Calculated properties

the reaction WO2Cl2(g) + 3/2 Si2H6(g) → W(s) + SiCl2(g) + 2 SiO(g) + 9/2 H2(g) was studied in ωB97M-V with measured sublimation enthalpies (remark: this method missed its lab check), where its ΔH_rxn(298 K) equals 1.88 eV.

Within CCSD(T) with measured sublimation enthalpies and rev-vdW-DF2's formation energy of the solid, the reaction Ti(CH3)2Cp2(g) + 16 SiH2I2(g) → TiSi2(s) + 2 SiI4(g) + 12 SiI2(g) + 12 CH4(g) is found to have a ΔH_rxn(298 K) of 5.26 eV.

the reaction Mo((CH3)3CN)2(N(CH3)2)2(g) + 12 HCOOH(g) → Mo(s) + 2 CH3C(CH2)CH3(g) + 8 CO2(g) + 8 CO(g) + 13 H2(g) + 4 NH3(g) was studied in ωB97M(2) with measured sublimation enthalpies (remark: the same calculation in ωB97M-V missed its lab check), where its ΔH_rxn(298 K) equals 4.40 eV.

Within CCSD(T) with measured sublimation enthalpies and rev-vdW-DF2's formation energy of the solid, the reaction 2 Ni(tmeda)Cl2(g) + 7 Al(C2H5)3(g) → Ni2Al3(s) + 4 Al(C2H5)2Cl(g) + 2 tmeda(g) + 13 C2H4(g) + 13/2 H2(g) (tmeda: tetramethylethylenediamine) is found to have a ΔH_rxn(298 K) of 4.81 eV.

Within ωB97M(2) with measured sublimation enthalpies, the reaction Pt(MeCp)(CH3)3(g) + 41/4 O2(g) → Pt(s) + 9 CO2(g) + 11/2 H2(g) + 5/2 H2O(g) (remark: the same calculation in ωB97M-V missed its lab check) is found to have a ΔH_rxn(298 K) of -43.92 eV.

Within ωB97M(2) with measured sublimation enthalpies, the reaction Ir(hfac)(CO)2(g) + CH3OH(g) + 7/2 O2(g) → Ir(s) + 3 CF2O(g) + 3 CO2(g) + 2 CO(g) + 3/2 H2(g) + H2O(g) (hfac: hexafluoroacetylacetonate) (remark: the same calculation in ωB97M-V missed its lab check) is found to have a ΔH_rxn(298 K) of -13.41 eV.

Within ωB97M-V with measured sublimation enthalpies and rev-vdW-DF2's formation energy of the solid, the reaction TiBr4(g) + 3 SiH3CH3(g) → TiSi(s) + 2 SiBr2(g) + 3 H2(g) + 3 CH4(g) (remark: this method missed its lab check) is found to have a ΔH_rxn(298 K) of 1.19 eV.

the reaction Sc(N(CH3)2)3(g) + SiH2Cl2(g) → ScSi(s) + 3 CH3NCH2(g) + 3/2 H2(g) + 2 HCl(g) was studied in ωB97M(2) with measured sublimation enthalpies and rev-vdW-DF2's formation energy of the solid (remark: the same calculation in ωB97M-V missed its lab check), where its ΔH_rxn(298 K) equals 3.67 eV.

the reaction Cu(hfac)2(g) + 2 Al(CH3)3(g) → Cu(s) + 2 Al(hfac)(CH3)2(g) + 2 CH3(g) (hfac: hexafluoroacetylacetonate) was studied in ωB97M(2) with measured sublimation enthalpies (remark: the same calculation in ωB97M-V missed its lab check), where its ΔH_rxn(298 K) equals -1.37 eV.

Within ωB97M-V with measured sublimation enthalpies and rev-vdW-DF2's formation energy of the solid, the reaction Cu(acac)2(g) + 5/2 [AlH(CH3)2]2(g) → CuAl(s) + 2 Al(acac)(CH3)2(g) + 2 Al(CH3)3(g) + 5/2 H2(g) (acac: acetylacetonate) (remark: this method missed its lab check) is found to have a ΔH_rxn(298 K) of -4.06 eV.

Within CCSD(T) with measured sublimation enthalpies and rev-vdW-DF2's formation energy of the solid, the reaction Ni(tmeda)Cl2(g) + 10/3 SiH2I2(g) → NiSi(s) + tmeda(g) + 5/3 SiI4(g) + 2/3 SiHCl3(g) + 3 H2(g) (tmeda: tetramethylethylenediamine) is found to have a ΔH_rxn(298 K) of -1.36 eV.

the overall reaction RhF6(g) + (3/2) Al(CH3)3(g) → Rh(s) + (3/4) Al(CH3)2F(g) + (3/4) AlF3(g) + 3 CH3F(g) was studied in ωB97M-V with measured sublimation enthalpies (remark: this method missed its lab check), where its ΔH_rxn(298 K) equals -12.83 eV.

the reaction Ni(tmeda)Cl2(g) + CH3CH(CH3)OH(g) → Ni(s) + tmeda(g) + CH3C(CH3)O(g) + 2 HCl(g) (tmeda: tetramethylethylenediamine) was studied in CCSD(T) with measured sublimation enthalpies, where its ΔH_rxn(298 K) equals 2.10 eV.

the reaction RhF6(g) + 2 Al(CH3)2Cl(g) + 3 H2(g) → RhAl(s) + Al(CH3)Cl2(g) + 3 CH3(g) + 6 HF(g) was studied in CCSD(T) with measured sublimation enthalpies and rev-vdW-DF2's formation energy of the solid, where its ΔH_rxn(298 K) equals -7.62 eV.

Within CCSD(T) with measured sublimation enthalpies and rev-vdW-DF2's formation energy of the solid, the reaction 4 Al(CH3CH(CH2)CH3)3(g) + TiCpCl3(g) → TiAl(s) + 3 AlCl(g) + 12 CH3C(CH2)CH3(g) + 5/3 CH3CCH(g) + 31/6 H2(g) is found to have a ΔH_rxn(298 K) of 14.47 eV.

the reaction 5 MoOCl4(g) + 26 SiH3Cl(g) → Mo5Si3(s) + 5 SiCl4(g) + 13 SiCl2(g) + 5 SiO(g) + 39 H2(g) was studied in CCSD(T) with measured sublimation enthalpies and rev-vdW-DF2's formation energy of the solid, where its ΔH_rxn(298 K) equals 1.34 eV.

Within ωB97M(2) with measured sublimation enthalpies and rev-vdW-DF2's formation energy of the solid, the reaction 5 Ti(CH3)Cl3(g) + 27/2 Si2Cl6(g) + 5/2 H2(g) → Ti5Si3(s) + 24 SiCl4(g) + 5 CH4(g) (remark: the same calculation in ωB97M-V missed its lab check) is found to have a ΔH_rxn(298 K) of -8.39 eV.

Within CCSD(T) with measured sublimation enthalpies and rev-vdW-DF2's formation energy of the solid, the reaction Ru(EtCp)2(g) + AlH(CH3)2(g) → RuAl(s) + 14/3 CH3CCH(g) + 5/12 C2H4(g) + 7/6 CH4(g) is found to have a ΔH_rxn(298 K) of 6.02 eV.

the reaction Sc(Me-amd)Cp2(g) + Al(N(CH3)2)3(g) → ScAl(s) + 15/2 C2H2(g) + 5 HCN(g) + 17/2 H2(g) (Me-amd: N,N'-dimethylacetamidinate) was studied in ωB97M-V with measured sublimation enthalpies and rev-vdW-DF2's formation energy of the solid (remark: this method missed its lab check), where its ΔH_rxn(298 K) equals 28.06 eV.

the reaction CoCp(CO)2(g) + 1/2 CH3CH(CH3)OH(g) → Co(s) + CpH(g) + 1/2 CH3C(CH3)O(g) + 2 CO(g) was studied in ωB97M-V with measured sublimation enthalpies (remark: this method missed its lab check), where its ΔH_rxn(298 K) equals 0.17 eV.

Within CCSD(T) with measured sublimation enthalpies and rev-vdW-DF2's formation energy of the solid, the reaction 2 Ni(dmap)2(g) + SiHCl3(g) + H2(g) → Ni2Si(s) + 2 Hdmap(g) + 2 CH3N(CH3)CH2C(CH3)O(g) + 3 HCl(g) (Hdmap: 1-dimethylamino-2-propanol, dmap: 1-dimethylamino-2-propoxide) is found to have a ΔH_rxn(298 K) of 1.85 eV.

the reaction 3 MoO2Br2(g) + 7 SiCl4(g) + 11 H2(g) → Mo3Si(s) + 6 SiBrCl3(g) + 10 HCl(g) + 6 H2O(g) was studied in ωB97M(2) with measured sublimation enthalpies and rev-vdW-DF2's formation energy of the solid (remark: the same calculation in ωB97M-V missed its lab check), where its ΔH_rxn(298 K) equals 1.94 eV.

the reaction 3/2 ScCp2Cl(g) → Sc(s) + 1/2 ScCl3(g) + 15/2 C2H2(g) was studied in ωB97M(2) with measured sublimation enthalpies (remark: the same calculation in ωB97M-V missed its lab check), where its ΔH_rxn(298 K) equals 18.72 eV.

the reaction Ni(dmap)2(g) + 5 AlH3(N(CH3)3)(g) → NiAl3(s) + 2 AlH2(dmap)(g) + 5 N(CH3)3(g) + 11/2 H2(g) (dmap: 1-dimethylamino-2-propoxide) was studied in ωB97M(2) with measured sublimation enthalpies and rev-vdW-DF2's formation energy of the solid (remark: the same calculation in ωB97M-V missed its lab check), where its ΔH_rxn(298 K) equals -2.72 eV.